First-principles data

With PBEsol+D3(BJ), we obtain for ordered CuSbSe0.25S0.75Te (#6) (remark: doubtful: it includes the strain energy of another functional's geometry) a ΔE_mix vs. R-3m CuSbSeTe and R-3m CuSbSTe of 0.671 meV per atom.